- two-layer MoSSe stack with atomic planes S, Mo, Se, Se, Mo, S from bottom to top, in the intermediate stacking halfway between AbA BcB and AbA CaC, 8 GPa out-of-plane compression, bottom-to-top site notation, anions capitalized: rev-vdW-DF2 (remark: not checked against measurements; sensitive to the choice of valence shells) generalised stacking-fault enthalpy measured from the AbA BcB registry 62.67 meV per unit cell, interlayer distance between facing atomic planes 2.794 Å
- a bilayer of WSSe (S-W-Se from the bottom) on WSSe (Se-W-S from the bottom) in AbA AbA stacking, under a vertical pressure of 4 GPa, sites lettered from the bottom, anions in capitals: HSE06-D3(BJ) on r²SCAN+rVV10 geometries (remark: not checked against measurements; sensitive to the layer spacing, which this method didn't relax) generalised stacking-fault enthalpy measured from the AbA BcB registry 268.88 meV per unit cell